Simulation summary

- C dangling bond (backed by three Si, a C adatom over a second-layer C) with P in place of the C near the interface of SiO2 on the polar faces of 4H-SiC, a-SiO₂, 0.4 Å from interface 1 with the Si-terminated (0001) face of 4H-SiC: HSE06 hybrid DFT (remark: one site in one model; this method missed its lab check) isotropic P3̄1 hyperfine parameter of the atom with the largest spin population, charge +1 138.4 MHz
- P on Si's site with added H near the interface of Si3N4 on Si(001), 9.3 Å into the Si from interface 1: HSE06 hybrid DFT (remark: one site in one model; this method missed its lab check) isotropic P3̄1 hyperfine parameter of the atom with the largest spin population, charge +1 438.3 MHz